Simulation summary

We ran harmonic transition-state theory on r2SCAN+rVV10//rev-vdW-DF2 on the surface reaction CH2CH(ads) + O(ads) → CH2C(ads) + OH(ads) on Rh(100) (remark: the same calculation in rev-vdW-DF2 missed its lab check on barriers) and found that its log10(kf/s⁻¹) at 200 °C, per site at unit coverages is 2.4, its log10(kf/s⁻¹) at 300 °C, per site at unit coverages is 4.2, its log10(kf/s⁻¹) at 400 °C, per site at unit coverages is 5.5 and its log10(k_rev/s⁻¹) at 300 °C, per site at unit coverages is 1.1.
When the reaction HCOOH* → COOH* + H* on Ru(0001) precovered with 1.9 (MeCp) per nm² (1.59 nm² cell) is calculated with harmonic transition-state theory on rev-vdW-DF2 (remark: this method missed its lab check on clean surfaces' barriers), the log10 of the forward rate coefficient in s⁻¹ at 200 °C is 11.1, the log10 of the forward rate coefficient in s⁻¹ at 300 °C is 11.3, the log10 of the forward rate coefficient in s⁻¹ at 400 °C is 11.5 and the log10(k_rev/s⁻¹) at 300 °C, per site at unit coverages is 2.6.
When H2* → 2 H* on O-precovered Ir(211) (9.1 O/nm²) (slab cell with a surface area of 1.09 nm²) is calculated with harmonic transition-state theory on r2SCAN+rVV10//rev-vdW-DF2 (remark: the same calculation in rev-vdW-DF2 missed its lab check on clean surfaces' barriers; a pose with a barely broken bond is lower; an adsorbed state may be short-lived; the layer has a lower arrangement that the search missed; the search may have missed a lower arrangement of the layer; the saddle is mainly another motion than the bond's breaking), the log10 of the forward rate coefficient in s⁻¹ at 200 °C is 12.4, the log10 of the forward rate coefficient in s⁻¹ at 300 °C is 12.3 and the log10 of the forward rate coefficient in s⁻¹ at 400 °C is 12.2.